Computed values

Calculations on monoclinic (P21/c) HfO2 with Lu on 18.8% of the cation sites and compensating vacancies on 4.69% of the O sites (stress-free, one quasi-random Hf26Lu6O61 cell) with r2SCAN+rVV10 (remark: not checked against measurements) yield a one third of the trace of the optical dielectric tensor of 4.40.
With DFT (r2SCAN), we obtain for monoclinic (P21/c) HfO2 with Al on 12.5% of the cation sites and compensating vacancies on 3.12% of the O sites, with the dopants filling adjacent cation planes in turn, normal to the polar phase's a axis (unstrained Hf$_{28}$Al$_4$O$_{62}$ supercell) (remark: not checked against measurements) a one third of the trace of the optical dielectric tensor of 4.35.
Calculations on Cd-doped monoclinic HfO$_2$ (P21/c) with Cd on 6.25% of cation sites and charge-compensating vacancies on 3.12% of O sites (zero pressure, one Hf$_{30}$Cd$_2$O$_{62}$ SQS) with hybrid DFT (HSE06) (remark: not checked against measurements) yield a one third of the trace of the optical dielectric tensor of 4.20.
With DFT (PBEsol), we obtain for Ba-doped monoclinic ZrO$_2$ (P21/c) with Ba on 3.12% of cation sites and charge-compensating vacancies on 1.56% of O sites (zero pressure, one Zr$_{31}$BaO$_{63}$ SQS) (remark: not checked against measurements) a one third of the trace of the optical dielectric tensor of 5.28.
With r2SCAN+rVV10, we obtain for tetragonal P42/nmc Hf$_{0.5}$Zr$_{0.5}$O$_2$ with Ca substituting 6.25% of the cation sites and charge-compensating vacancies on 3.12% of the O sites (lattice-matched to the polar phase's (111) plane under +2% biaxial strain, own minimum-energy orientation, cation disorder from a single Hf$_{15}$Zr$_{15}$Ca$_2$O$_{62}$ SQS) (remark: not checked against measurements; the tetragonal cell is distorted, and is tetragonal only on average) a one third of the trace of the optical dielectric tensor of 4.76.
With DFT (r2SCAN), we obtain for vacancy-compensated Ba-doped Pca2₁ Hf$_{0.25}$Zr$_{0.75}$O$_2$, Ba on 6.25% of cation sites and vacancies on 3.12% of O sites (zero pressure, one Zr$_{23}$Hf$_7$Ba$_2$O$_{62}$ SQS) (remark: not checked against measurements) a one third of the trace of the optical dielectric tensor of 4.88.
With DFT (r2SCAN), we obtain for tetragonal P42/nmc ZrO$_2$ with Al substituting 12.5% of the cation sites and charge-compensating vacancies on 3.12% of the O sites (zero pressure, one Zr$_{28}$Al$_4$O$_{62}$ SQS) (remark: not checked against measurements; the tetragonal cell is distorted, and is tetragonal only on average) a one third of the trace of the optical dielectric tensor of 4.81.
Calculations on monoclinic Hf$_{0.5}$Zr$_{0.5}$O$_2$ (P21/c) alloyed with Al and Ta at 12.5% and 12.5% of the metal sites, respectively (zero pressure, one Hf$_{12}$Zr$_{12}$Al$_4$Ta$_4$O$_{64}$ SQS) with DFT (r2SCAN) (remark: not checked against measurements) yield a one third of the trace of the optical dielectric tensor of 4.66.
With DFT (PBEsol), we obtain for Yb-doped monoclinic HfO$_2$ (P21/c) with Yb on 12.5% of cation sites and charge-compensating vacancies on 3.12% of O sites (zero pressure, one Hf$_{28}$Yb$_4$O$_{62}$ SQS) (remark: not checked against measurements) a one third of the trace of the optical dielectric tensor of 4.79.
With DFT (PBEsol), we obtain for Sn-doped t-Hf$_{0.5}$Zr$_{0.5}$O$_2$ (P42/nmc, 12.5% Sn on cation sites) (zero pressure, one Hf$_{14}$Zr$_{14}$Sn$_4$O$_{64}$ SQS) (remark: not checked against measurements) a one third of the trace of the optical dielectric tensor of 5.29.
With r2SCAN+rVV10, we obtain for tetragonal P42/nmc ZrO$_2$ with Lu substituting 6.25% of the cation sites and charge-compensating vacancies on 1.56% of the O sites (lattice-matched to the polar phase's (111) plane under 0% biaxial strain, own minimum-energy orientation, cation disorder from a single Zr$_{30}$Lu$_2$O$_{63}$ SQS) (remark: not checked against measurements) a one third of the trace of the optical dielectric tensor of 5.03.
Calculations on polar orthorhombic ZrO$_2$ (space group 29) with a cation-site C fraction of 3.12% (zero pressure, one Zr$_{31}$CO$_{64}$ SQS) with hybrid DFT (HSE06) (remark: not checked against measurements) yield a one third of the trace of the optical dielectric tensor of 4.61.
Calculations on Ca-doped monoclinic ZrO$_2$ (P21/c) with Ca on 9.38% of cation sites and charge-compensating vacancies on 4.69% of O sites (zero pressure, one Zr$_{29}$Ca$_3$O$_{61}$ SQS) with DFT (r2SCAN) (remark: not checked against measurements) yield a one third of the trace of the optical dielectric tensor of 4.63.
With DFT (PBEsol), we obtain for Si-doped t-ZrO$_2$ (P42/nmc, 6.25% Si on cation sites) (lattice-matched to the polar phase's (001) plane under -3% biaxial strain, own minimum-energy orientation, cation disorder from a single Zr$_{30}$Si$_2$O$_{64}$ SQS) (remark: not checked against measurements; the tetragonal cell is distorted, and is tetragonal only on average) a one third of the trace of the optical dielectric tensor of 5.37.
Calculations on P42/nmc-phase Hf$_{0.5}$Zr$_{0.5}$O$_2$ with 6.25% Y cation substitution, charge-compensated by vacancies on 1.56% of O sites, plus uncompensated vacancies on another 3.12% of O sites (zero pressure, one Hf$_{15}$Zr$_{15}$Y$_2$O$_{61}$ SQS) with r2SCAN+rVV10 (remark: not checked against measurements) yield a one third of the trace of the optical dielectric tensor of 5.23.
Calculations on Sn-doped t-ZrO$_2$ (P42/nmc, 25% Sn on cation sites) (zero pressure, one Zr$_{24}$Sn$_8$O$_{64}$ SQS) with r2SCAN+rVV10 (remark: not checked against measurements; the tetragonal cell is distorted, and is tetragonal only on average) yield a one third of the trace of the optical dielectric tensor of 4.88.
With DFT-LDA, we obtain for polar orthorhombic (Pca21) Hf0.5Zr0.5O2 with Ti on 18.8% of the cation sites (stress-free, one quasi-random Hf13Zr13Ti6O64 cell) (remark: not checked against measurements) a one third of the trace of the optical dielectric tensor of 5.78.
With DFT-LDA, we obtain for B-doped monoclinic ZrO$_2$ (P21/c) with B on 12.5% of cation sites and charge-compensating vacancies on 3.12% of O sites (zero pressure, one Zr$_{28}$B$_4$O$_{62}$ SQS) (remark: not checked against measurements) a one third of the trace of the optical dielectric tensor of 4.92.
Calculations on Ti-doped t-ZrO$_2$ (P42/nmc, 6.25% Ti on cation sites) (lattice-matched to the polar phase's (111) plane under -2% biaxial strain, own minimum-energy orientation, cation disorder from a single Zr$_{30}$Ti$_2$O$_{64}$ SQS) with DFT (r2SCAN) (remark: not checked against measurements) yield a one third of the trace of the optical dielectric tensor of 5.09.
With r2SCAN+rVV10, we obtain for monoclinic HfO$_2$ (P21/c) alloyed with Si and Sn at 3.12% and 3.12% of the metal sites, respectively (zero pressure, one Hf$_{30}$SiSnO$_{64}$ SQS) (remark: not checked against measurements) a one third of the trace of the optical dielectric tensor of 4.53.
Calculations on monoclinic (P21/c) ZrO2 with Sc on 12.5% of the cation sites and F on 6.25% of the anion sites (stress-free, one quasi-random Zr28Sc4O60F4 cell) with hybrid DFT (HSE06) (remark: not checked against measurements) yield a one third of the trace of the optical dielectric tensor of 4.35.
With DFT (r2SCAN), we obtain for polar orthorhombic (Pca2_1) HfO$_2$, Al on 6.25% of cation sites, Ce on 3.12% of cation sites, compensating O vacancies on 1.56% of O sites (zero pressure, one Hf$_{29}$Al$_2$CeO$_{63}$ SQS) (remark: not checked against measurements) a one third of the trace of the optical dielectric tensor of 4.71.
With DFT-LDA, we obtain for polar orthorhombic HfO$_2$ (space group 29) with a cation-site C fraction of 3.12% (zero pressure, one Hf$_{31}$CO$_{64}$ SQS) (remark: not checked against measurements) a one third of the trace of the optical dielectric tensor of 5.08.
With hybrid DFT (HSE06), we obtain for vacancy-compensated Mn-doped Pca2₁ HfO$_2$, Mn on 9.38% of cation sites and vacancies on 4.69% of O sites (zero pressure, one Hf$_{29}$Mn$_3$O$_{61}$ SQS) (remark: not checked against measurements; the polar phase is strongly distorted) a one third of the trace of the optical dielectric tensor of 4.32.
With hybrid DFT (HSE06), we obtain for Ce-doped t-Hf$_{0.5}$Zr$_{0.5}$O$_2$ (P42/nmc, 37.5% Ce on cation sites) (zero pressure, one Ce$_{12}$Hf$_{10}$Zr$_{10}$O$_{64}$ SQS) (remark: not checked against measurements; the tetragonal cell is distorted, and is tetragonal only on average) a one third of the trace of the optical dielectric tensor of 4.97.
With DFT (PBEsol), we obtain for vacancy-compensated Y-doped Pca2₁ HfO$_2$, Y on 18.8% of cation sites and vacancies on 4.69% of O sites (zero pressure, one Hf$_{26}$Y$_6$O$_{61}$ SQS) (remark: not checked against measurements; the polar phase is strongly distorted) a one third of the trace of the optical dielectric tensor of 4.92.
With hybrid DFT (HSE06), we obtain for P42/nmc-phase ZrO$_2$ with 12.5% Gd and 6.25% Si cation substitution, compensated by vacancies on 3.12% of the O sites (zero pressure, one Zr$_{26}$Gd$_4$Si$_2$O$_{62}$ SQS) (remark: not checked against measurements; the tetragonal cell is distorted, and is tetragonal only on average) a one third of the trace of the optical dielectric tensor of 4.50.
Calculations on polar orthorhombic (Pca21) ZrO2 with Gd on 6.25% of the cation sites and Nb on 6.25% of the cation sites (stress-free, one quasi-random Zr28Gd2Nb2O64 cell) with hybrid DFT (HSE06) (remark: not checked against measurements) yield a one third of the trace of the optical dielectric tensor of 4.72.
With r2SCAN+rVV10, we obtain for polar orthorhombic (Pca21) ZrO2 with Si on 3.12% of the cation sites (stress-free, one quasi-random Zr31SiO64 cell) (remark: not checked against measurements) a one third of the trace of the optical dielectric tensor of 5.01.
With r2SCAN+rVV10, we obtain for o-HfO$_2$ (Pca21) with 6.25 cation % Sr filled layer by layer into adjacent cation planes stacked along [001] and compensating vacancies at 3.12% of the O positions (unstrained Hf$_{30}$Sr$_2$O$_{62}$ supercell) (remark: not checked against measurements) a one third of the trace of the optical dielectric tensor of 4.62.
With DFT-LDA, we obtain for polar orthorhombic (Pca21) Hf0.5Zr0.5O2 with Ba on 6.25% of the cation sites and compensating vacancies on 3.12% of the O sites (stress-free, one quasi-random Hf15Zr15Ba2O62 cell) (remark: not checked against measurements) a one third of the trace of the optical dielectric tensor of 5.27.
Calculations on tetragonal P42/nmc HfO$_2$ with Al substituting 6.25% of the cation sites and charge-compensating vacancies on 1.56% of the O sites (lattice-matched to the polar phase's (111) plane under -3% biaxial strain, own minimum-energy orientation, cation disorder from a single Hf$_{30}$Al$_2$O$_{63}$ SQS) with DFT-LDA (remark: not checked against measurements; the tetragonal cell is distorted, and is tetragonal only on average) yield a one third of the trace of the optical dielectric tensor of 4.95.